{"formula": "CaCu2Se2", "sg": "P-3m1, trigonal", "case": "(01-11) facet", "xc": "r²SCAN", "valence band maximum below the vacuum level [eV]": 4.09}
{"formula": "Cd2I3Br", "sg": "Cmc21", "case": "(010) surface", "xc": "r²SCAN", "valence band maximum below the vacuum level [eV]": 6.87}
{"formula": "MgZnTa4O12", "sg": "Cmmm, orthorhombic", "case": "(010) facet", "xc": "r²SCAN", "valence band maximum below the vacuum level [eV]": 7.99}
{"formula": "Hf2ZrN4", "sg": "Cmcm, orthorhombic", "case": "(001) facet", "xc": "r²SCAN", "valence band maximum below the vacuum level [eV]": 5.45}
{"formula": "MoB2O6", "sg": "P21", "case": "(001) surface", "xc": "r²SCAN+rVV10", "valence band maximum below the vacuum level [eV]": 9.35}
{"formula": "Ge2Ta2O9", "sg": "C2/c", "case": "(100) surface", "xc": "r²SCAN", "valence band maximum below the vacuum level [eV]": 7.44}
{"formula": "TiSe5", "sg": "Cmcm", "case": "(010) surface", "xc": "r²SCAN+rVV10", "valence band maximum below the vacuum level [eV]": 4.89}
{"formula": "KCuTeO5", "sg": "P21/m, monoclinic", "case": "(001) facet", "xc": "r²SCAN+rVV10", "valence band maximum below the vacuum level [eV]": 4.32}